Computed values

trigonal Al3Ni2 in P-3m1, No. 164, freestanding [0001]-oriented nanowire, 0.84 nm in diameter,, 20 atoms per repeat, as Al12Ni8, 300 K, current along the wire | PBEsol on rescaled r²SCAN geometries (remark: not checked against measurements) | ballistic Landauer conductance: 7.37 G₀ | area-normalized ballistic conductance: 1.03 ×10¹⁵ S/m² | area-normalized ballistic conductance relative to bulk: 2.23 | relative conductivity σ/σ_bulk (constant-τ approximation, same τ for both): 1.18